Calculated properties

Mg$_2$AgInTe$_4$ (space group I$\bar{4}$2m), Pb at the In position, substituted fraction x = 1/5 by r²SCAN → cell length a 6.532 Å, lattice parameter c 12.87 Å, mean distance between the dopant and its 4 nearest neighbours 3.008 Å, relative variation of the volume per atom 1.080 %
LaAuAs (space group P3m1) by PET-OMAD-S (machine-learned potential) → mean atomic volume 23.3 Å³ per atom
AlB$_2$As$_3$ (space group P3m1), neutral vacancy on the Al sublattice, 54-atom supercell, referenced to the pure elements by HSE06 (remark: doubtful: it includes the strain energy of another functional's geometry) → E$_f$ 1.45 eV
Cs$_2$TlSb (space group Imm2), Te at the Sb position, substituted fraction x = 1/9 by HSE06 (remark: doubtful) → calculated largest gap near E$_F$ 0.474 eV, calculated ε(lowest unoccupied) − ε(highest occupied) 0.000 eV
(010)-oriented BaMo$_2$F$_8$ surface (space group Immm), 12.5 Å thick film by PBEsol (remark: not the ground state) → specific surface energy 0.07 J m-2
MgZn5S4Se2 (space group Cm) by r²SCAN → cell length a 20.29 Å, unit-cell edge length b 3.904 Å, lattice parameter c 6.403 Å
C15 TiCo$_2$ (space group Fd$\bar{3}$m), Cr at the Ti position, substituted fraction x = 1/8 by LDA (remark: doubtful: it includes the strain energy of another functional's geometry) → substitutional energy 3.08 eV
triclinic MgIn2SeSTe2 (space group #1) by HSE06 → mean separation ⟨d⟩ between sulfur and its 3 closest neighbors 2.494 Å